Simulation summary

Within r²SCAN, TaRu2 [Pnma, orthorhombic] is found to have a main component Vzz of the EFG tensor at Ta of -6.12 ×10²¹ V/m², an EFG asymmetry (Ta) of 0.92, a magnitude of CQ(Ta) of 469 MHz and a highest Ta NQR frequency of 91.3 MHz.

Within r²SCAN, Ta2Cr4Zn3N3 [C2/c, monoclinic] is found to have a magnetization M of 0.00 μB/atom.

ScO [Fm-3m, cubic] was studied in r²SCAN, where its plasma energy equals 7.76 eV, its Fermi velocity vF (rms) equals 7.53 ×10⁵ m/s and its interconnect figure of merit ρλ equals 6.44 ×10⁻¹⁶ Ω m².

Within r²SCAN, LaSn [Cmcm, orthorhombic] is found to have an ε″ (interband, 0.5 eV) of 20, an ε″ (interband, 0.75 eV) of 18, an ε″ (interband, 1 eV) of 18, an ε″ (interband, 1.25 eV) of 15, an ε″ (interband, 1.5 eV) of 16 and an ε″ (interband, 2 eV) of 16.

Within r2SCAN+rVV10, Ag3NpI2Cl6 [C2/m] is found to have a modulus of the Np atomic spin moment with SO coupling of 2.70 Bohr magnetons and a spin contribution to the total magnetic moment with SOC of 2.30 μB per formula unit.

Within r2SCAN+rVV10, C4H7NO2S [P212121, orthorhombic] is found to have an energy separation ΔE to the next valence band of 0.00 eV.

Ag4SeF2 [Fdd2] was studied in r²SCAN, where its average partial charge on silver by Bader partitioning equals 0.51 e, its average partial charge on selenium by Bader partitioning equals -0.51 e and its average partial charge on fluorine by Bader partitioning equals -0.76 e.

Within r²SCAN, Li3Sn2Cl7 [Cmc21, orthorhombic] is found to have a formation energy per atom of -1.57 eV per atom.